r²SCAN gives a P_{O} center (site 2 of 2) in orthorhombic perovskite SrZrO₃ [Pnma] (4.17% P substitution) a total spin magnetic moment of the cell of 1 μB and a highest spin moment of any atom of 0.485 μB.

PBEsol predicts that Ba3HfFe2O9 [P-3m1] (remark: doubtful: the moment doesn't fit the electron count, so bands are partly filled on this k-mesh) has a computed energy separation between the highest filled and lowest empty states of 0.000 eV.

PBEsol gives a film with its surfaces parallel to the (112̄0) planes of V₂AlC (ca. 7 Å thick, in the ordered crystal's own setting, outermost Al sites occupied by Si) an E_vac − E_F of 3.9 eV.

AM05 predicts that BaLa2Zn3 [P4/mmm] has a DOS near E_F (about ±0.2 eV) of 0.858 states/eV per atom.

mBEEF gives TaNi6Ga [P4/mmm] (remark: doubtful: the average over energy may be far from the value at the Fermi level itself, and can even change the other way) a DOS near E_F (about ±0.4 eV) of 0.439 states/eV per atom.

HSE03 gives a Liᵢ⁰ center in monoclinic HfWTi₂O₈ [C2/m] (supercell of 36 atoms) a total spin magnetic moment of the cell of 7 μB and a highest spin moment of any atom of 0.815 μB.

MACE-MPA-0 (machine-learned potential) predicts that monoclinic ZrGeO₄ [P2₁/c] has an enthalpy of formation of -2.6 eV atom⁻¹.

PBEsol gives an As_{P} center (site 1 of 2) in orthorhombic In₂Al₂NP₃ [Pmm2] (on 1 of 12 sublattice sites) a ΔE_sub of 0.3 eV.

PBEsol0 gives a Va_{C}⁰ center (site 4 of 4) in M-carbon (C) (supercell of 32 atoms) (remark: doubtful) a computed maximum gap around the Fermi energy of 2.205 eV. When undoped C (diamond, Fd-3m) is measured, the band gap is 5.4 eV (298 K).

r²SCAN+SOC gives orthorhombic Hf₅TaRu₆ [Immm] a computed energy gap of 0.0 eV.

HSE06 predicts that the (110) facet of orthorhombic Ba₂CuZn [Amm2] (slab thickness = 9.8 Å) has a DOS near E_F (about ±0.2 eV) of 0.761 states/eV per atom.

LDA predicts that a Hg_{In} center (4-fold site) in monoclinic In₃AlSe₆ [Cm] (on 1 of 12 sublattice sites) (remark: doubtful) has a total spin magnetic moment of the cell of 0.000 μB and a highest spin moment of any atom of 0.000 μB.

SCAN gives cubic Ti₄Fe₃RuAl₈ [P4̄3m] a computed energy gap of 0.5 eV.

PBEsol gives the (001) surface of CdSe [P42/mnm] (8.6 Å film) an ionization potential of 5.8 eV. In experiments on CdSe (wurtzite, P63mc), the ionisation energy is 6.62 eV (photothreshold).

optB88-vdW gives a neutral Ru vacancy in ThCr2Si2-type BaRu2As2 [I4/mmm] (25-atom cell) a DOS near E_F (about ±0.4 eV) of 0.485 states/eV per atom.

r²SCAN predicts that triclinic Cd₂SnSe₂S₂ [P1] has a mean atomic volume of 27 Å^3/atom.

r²SCAN+D4 predicts that a two-dimensional structure of monoclinic N₂S₃Cl₂ [P2₁] (number of layers: 1) has a computed energy gap of 1.7 eV.

MS0 gives the (110) facet of cubic MgScPtAu [F4̄3m] (slab thickness = 6.9 Å) a computed energy gap of 0.0 eV.

rev-vdW-DF2 gives a Na_{Sr} center in monoclinic SrBi₂O₄ [C2/m] (on 1 of 4 sublattice sites) (remark: doubtful: it includes the strain energy of another functional's geometry) a ΔE_sub of 4.9 eV.

r²SCAN gives V substituting for Zn in wurtzite-stannite Cu2ZnGeS4 [Pmn21] (1 in 4) a computed maximum gap around the Fermi energy of 0.370 eV and a computed energy separation between the highest filled and lowest empty states of 0.370 eV. When undoped Cu2ZnGeS4 (wurtz-stannite, Pmn21) is measured, the band gap is 2.07 eV (indirect, E parallel to a, extrapolated to 0 K, polarised optical absorption).

GAM gives a Pt_{V} center in monoclinic Ca₃V₂O₈ [C2/m] (on 1 of 8 sublattice sites) a total spin magnetic moment of the cell of 2.999 μB and a highest spin moment of any atom of 1.128 μB.

LDA gives Ge substituting for Cu in chalcopyrite CuGaTe2 [I-42d] (1 in 16) (remark: doubtful: it includes the strain energy of another functional's geometry) a ΔE_sub of 1.9 eV.

optB88-vdW predicts that Ga substituting for Zn in RhPt3Zn4 [P4/mmm] (1 in 16) (remark: doubtful: the cells may differ in a second way, such as a distortion that only some of them made, so their differences needn't come from the stated change) has a DOS near E_F (about ±0.4 eV) of 0.268 states/eV per atom.

PBEsol gives a Sb_{Bi} center in cubic Pd₂AuBi [Fm3̄m] (on 1 of 8 sublattice sites) a DOS near E_F (about ±0.4 eV) of 0.373 states/eV per atom.